* monoclinic Ba2CaMgCd2P2As2 (Cm): PET-MAD-S 1.6 (machine-learned potential) formation energy per atom -1.02 eV/atom
* monoclinic NbSe2Br2 (C2/m), 2D slab, 2 layers: rVV10 direction-averaged hole mass mh (harmonic mean) 3.006 mₑ
* tetragonal CaHI (calcium hydride iodide) (P4/nmm), 2D slab, 2 layers: r²SCAN+D3(BJ) energy of cleavage 0.25 J m-2
* In2Ga4N5As (P3), neutral In vacancy (4-fold site), 36-atom cell, from the pure elements: HSE06 (remark: doubtful: it includes the strain energy of another functional's geometry) formation energy 6.33 eV
* MoRu3Si2, (110) film, about 8 Å thick (on the ordered crystal's own axes), with Co for the outermost Ru: PBEsol mean density of states in a window of roughly ±0.2 eV centred on EF 0.670 states/eV per atom
* triclinic CdHg5SeTe5 (P1), neutral Se_Hg center (site 4 of 5), 24-atom cell, from the pure elements: HSE06 (remark: doubtful: it includes the strain energy of another functional's geometry) formation energy 1.79 eV
* InSiO3 (P-31m), (11-20) surface, 4.8 Å film: HSE06 computed VBM–CBM gap 3.86 eV
* monoclinic Mg2Y2Rh4Sn3Si (Cm): HSE06 mean density of states in a window of roughly ±0.4 eV centred on EF 0.376 states/eV per atom
* trigonal TaNb3W2C3 (P3m1), neutral W_Ta center, 36-atom cell, from the pure elements: PBEsol formation energy 0.86 eV
* CoPt2 (P-62m), (10-10) surface, 18.9 Å film: LDA (remark: doubtful: it includes the strain energy of another functional's geometry) surface formation energy 2.55 J m-2
* monoclinic LaSc3Al8 (Cm), neutral La_Sc center (next to 12 Al and 4 Sc), 36-atom cell: PBEsol mean density of states in a window of roughly ±0.4 eV centred on EF 0.592 states/eV per atom
* tetragonal Ba6Bi3O2 (I4/mmm), neutral O_i center, 33-atom cell, from the pure elements: vdW-DF-C09 (remark: doubtful: it includes the strain energy of another functional's geometry) formation energy -2.63 eV
* Sr2MgBi2 (Cmc21): PBEsol bulk modulus B 29 GPa
* W3MoS4Te4, 2D slab: HISS IP 5.55 eV
* triclinic Zr2TiMoC4 (P-1), Si_C center (next to 2 Mo, 1 Ti and 3 Zr), 1 in 16: r2SCAN ΔE_sub 2.29 eV
* tetragonal Ti5NiGa4 (P4/mmm): PBEsol stiffness matrix element C33 203.2 GPa, stiffness matrix element C44 106.8 GPa, Poisson's ratio from the Hill-averaged bulk and shear moduli 0.280, polycrystalline longitudinal sound velocity 5.930 km s⁻¹, vt (polycrystal) 3.280 km s⁻¹, Debye temperature ΘD from the average sound velocity 444.7 K
* tetragonal Y2NiN2(110) surface (I4/mmm), 9.7 Å film: PBEsol+DMFT largest lasting magnetic moment of any d shell in the paramagnetic regime 0.021 μB, maximum equal-time d-shell moment 0.875 μB
* monoclinic InAl3P4 (Pm), neutral H_i center, 32-atom cell: r2SCAN computed widest gap in the density of states around EF 1.119 eV, computed ε(lowest unoccupied) − ε(highest occupied) 0.000 eV
* cubic LaCu7O12 (Im-3), neutral La_Cu center (4-fold site), 40-atom cell: r2SCAN mean density of states in a window of roughly ±0.4 eV centred on EF 0.366 states/eV per atom
* Pd2Al (Pnma), (001) surface, 7.8 Å film: r2SCAN workfunction 4.48 eV
* MgCd2S3 (Immm), (010) surface, 10.7 Å film: r²SCAN+rVV10 EA 4.10 eV
* tetragonal LaIr2GeSi(100) surface (I4mm), 8.3 Å film: HSE06 workfunction 4.09 eV
* PtNi5Se8 (I-4m2), neutral Ni vacancy (4-fold site), 28-atom cell: LDA mean density of states in a window of roughly ±0.4 eV centred on EF 0.590 states/eV per atom
* monoclinic Hf7TiMo6 (Pm): r2SCAN average distance from Ti to its 8 nearest neighbors 2.853 Å, average distance from Hf to its 8 nearest neighbors 2.905 Å
* HfSn2S4Se2 (C2/m), sheet, 2 layers: LDA computed VBM–CBM gap 0.26 eV
* trigonal Pu2TaRh9 (P-3m1): r²SCAN+D3(BJ)-ATM formation energy per atom -0.20 eV/atom
* orthorhombic Sc4BiSe3 (Pmmm), neutral V_Se center (site 1 of 2), 32-atom cell, from the pure elements: HSE06 (remark: doubtful: it includes the strain energy of another functional's geometry) formation energy 4.11 eV
* YAgAl (P-6m2), (11-20) surface, 9.1 Å film: r²SCAN+D3(BJ)-ATM (remark: doubtful: the cells may differ in a second way, such as a distortion that only some of them made, so their differences needn't come from the stated change) surface formation energy 1.58 J m-2
* hexagonal SrAg2Al3 (P6/mmm), Cu_Ag center, 1 in 12: OFR2 mean density of states in a window of roughly ±0.4 eV centred on EF 0.284 states/eV per atom
* monoclinic CaLa2Ni4Ga2 (C2/m), Co_Ni center (4-fold site), 1 in 12: SOGGA (remark: doubtful: it includes the strain energy of another functional's geometry) ΔE_sub 0.56 eV
* monoclinic Mo2S2SeTe (Cm), 2D slab, 2 layers: HSE06+D3 energy of cleavage 0.37 J m-2
* triclinic ScPtO4 (P-1): SevenNet-l3i5 (machine-learned potential) average volume per atom 13.0 A^3/atom